Calculated properties

- Cs$_7$Au$_4$F (#12): DFT-r2SCAN Fermi-level density of states 0.52 per eV per atom
- Mg$_7$Ga$_5$Sn (#44): DFT-r2SCAN Fermi-level density of states 0.40 per eV per atom
- Y$_3$Ni$_3$Ga$_8$ (#8): DFT-r2SCAN Fermi-level density of states 0.44 per eV per atom
- MgTiCoRh (#216): DFT-r2SCAN Fermi-level density of states 0.35 per eV per atom
- BaCu$_2$RhF$_8$ (#12): r2SCAN+U Fermi-level density of states 0.51 per eV per atom
- ScCoPt$_2$ (#123): DFT-r2SCAN Fermi-level density of states 0.34 per eV per atom
- V$_2$CrFe (#225): DFT-r2SCAN Fermi-level density of states 0.51 per eV per atom
- MgIr$_2$Al (#225): DFT-r2SCAN Fermi-level density of states 0.23 per eV per atom